First-principles data

When a fluorine adatom on copper (100) is calculated with r2SCAN+rVV10 (remark: not checked against measurements), the Eb of the adatom relative to the free atom (negative = bound) is -4.163 eV.

When an isolated Co adatom on Ru(0001) with 25% Ta in the top layer is calculated with RPBE (remark: the same calculation in r2SCAN+rVV10 missed its lab check on metal adatoms; the added element's arrangement is assumed), the Eb of the adatom relative to the free atom (negative = bound) is -3.839 eV.

We ran DFT (PBEsol) on an isolated Cu adatom on Ta(110) with 25% Ga in the top layer (remark: the same calculation in r2SCAN+rVV10 missed its lab check on metal adatoms; the added element's arrangement is assumed) and found that its Eb of the adatom relative to the free atom (negative = bound) is -3.819 eV.

When a single Pt adatom on a 1-ML pseudomorphic Pt film on Ir(111) is calculated with r2SCAN+rVV10 (remark: this method missed its lab check on metal adatoms; the added element's arrangement is assumed), the Eb of the adatom relative to the free atom (negative = bound) is -4.501 eV.